According to RPA@r2SCAN, TiGeO4 (I-4m2) has an E_rel (reference: C2/m ordering, 25% unlike pairs) of 9.283 meV per atom.